Simulation summary

When vacancy-ordered double perovskite cesium tellurium chloride is calculated with hybrid DFT (HSE06), the cell length a is 10.73 Å, the ρ_calc is 3.260 g/cm³ and the average nearest-neighbor distance is 2.818 Å. Measurements on it find a = 10.447 Å (cubic, X-ray diffraction) and a density of 3.501 g/cm³ (K2PtCl6 type, 298 K, pycnometry in toluene).
We ran DFT (r2SCAN) on CdSiO₃ (cadmium metasilicate) (#148) and found that its ρ_calc is 6.054 g/cm³, its average nearest-neighbor distance is 1.864 Å, its cell length a is 4.875 Å, its c is 15.07 Å and its mean distance between the silicon site and the 6 closest atoms is 1.804 Å. In the lab, CdSiO3 (monoclinic, P21/c) shows a density of 5.1 g/cm³ (298 K).
We ran rVV10 on W2MnS4Se2 (P3m1) (remark: not the ground state) and found that its volume per atom is 19.4 Å³/atom.
When NbW3Si8 (Pmmm) is calculated with HSE12s, the electronic DOS in a window of about ±0.4 eV centered on the Fermi energy is 0.181 states/eV per atom.